First-principles data

compound; case; functional; remark; result
amorphous HfO2 with 6.7 OH per nm²; "reaction Hf(NMe2)4 → HfC8H24N4(H)* (in which the surface's O-H bond parts, with what it took from the surface in brackets; Hf(NMe2)4 = tetrakis(dimethylamido)hafnium) at a full inhibitor layer of isopropanol (bound by iPrOH + OH* → C3H7O* + H2O; 5.0 per nm²), less one molecule per cell,, 1.19 nm² cell, gas at 10 Pa"; transition-state theory on optB88-vdW//r²SCAN+rVV10; "not checked against measurements; one patch of a glass that a learned potential made; the product can fall back, so it assumes a further step that takes 1 s; with estimated vibrations"; "log10 of the site-normalised net rate (s⁻¹) at 150 °C, parallel reactions not considered -22.3; log10 of the site-normalised net rate (s⁻¹) at 250 °C, parallel reactions not considered -22.1; log10 of the site-normalised net rate (s⁻¹) at 350 °C, parallel reactions not considered -21.8"
amorphous SiO₂ surface bearing 4.1 OH groups per nm²; "reaction [C7H5O2]* + MoO2Cl2 → Cl* + [C7H5O2]MoO2Cl at a full inhibitor layer of benzoic acid (bound by PhCOOH + OH* → C7H5O2* + H2O; 3.4 per nm²), 1.45 nm² supercell"; HSE06-D3(BJ)//r²SCAN+rVV10; "not checked against measurements; one patch of a glass that a learned potential made; the slab has a lower form"; reaction energy between isolated reactants and isolated products 0.72 eV
clean Cu(100) surface; "HfCl4 adsorbed on a full inhibitor layer of butanethiol (bound by BuSH → C4H9S* + ½ H2; 5.9 per nm²), 1.01 nm² supercell"; r²SCAN+rVV10; not checked against measurements; adsorption energy of the intact molecule, negative when bound -0.34 eV
clean W(110) surface; "MoO2Cl2 adsorbed on a full inhibitor layer of butanethiol (bound by BuSH → C4H9S* + ½ H2; 6.1 per nm²), less one molecule per cell,, surface cell area 1.48 nm², p = 10 Pa"; transition-state theory on optB88-vdW//r²SCAN+rVV10; "not checked against measurements; it binds more strongly between the inhibitors; the adsorbed precursor is ionized, so this holds only at about one per cell; the reference layer relaxed to a lower form; with estimated vibrations"; log10(equilibrium coverage) of the molecularly adsorbed species at 400 °C, as a fraction of sites and with reactions neglected -5.3